Calculations on a Ru atom (in O4Ru; bonded to 4 O) of reacted RuO4 (turned into CH3O4Ru (with CH3 from the slab, on Si)) on α-cristobalite-type SiO2(101) with 4.9 CH3/nm² attached to surface silicon atoms (areal coverage of 0.61 per square nanometer) with r²SCAN+rVV10 (remark: other products may be lower) yield a shortest bond length Ru-O of 1.68 Å, a longest bond length Ru-O of 1.90 Å and a height above the adsorbate-free surface's top heavy atom of 0.6 Å.